At the PBEsol, on the structure from HSEsol, of the electrons alone, at long wavelengths level, sulvanite Cu₃NbSe₄ shows a refractive index calculated with the PBEsol functional of 2.732 and a PBEsol birefringence of 0.000. According to PBEsol, on the structure from r2SCAN+U, of the electrons alone, at long wavelengths, wolframite NiWO₄ has a refractive index calculated with the PBEsol functional of 2.975 and a PBEsol birefringence of 0.234. At the PBEsol, on the structure from r2SCANh, of the electrons alone, at long wavelengths level, Ba₃Hf₂O₇ (I4/mmm, tetragonal) shows a refractive index calculated with the PBEsol functional of 2.134 and a PBEsol birefringence of 0.010. At the PBEsol, on the structure from HSEsol, of the electrons alone, at long wavelengths level, Cu3TaTe4 (P-43m) shows a refractive index calculated with the PBEsol functional of 3.065 and a PBEsol birefringence of 0.000. According to PBEsol, on the structure from r2SCAN, of the electrons alone, at long wavelengths, monoclinic CuMnO₂ has a refractive index calculated with the PBEsol functional of 3.313 and a PBEsol birefringence of 0.505.